r2SCAN + Boltzmann transport with a constant mean free path gives LaIr2Ge2 (P4/nmm) (r2SCAN structure) (remark: this method missed its lab check; so anisotropic that a polycrystal's value can lie far from the mean) a Hall carrier density at 295 K from the absolute value of the average Hall coefficient of 1.83 ×10²² cm⁻³ and a Hall mobility at 295 K normalized to a 1 nm mean free path of 2.13 cm²/(V s).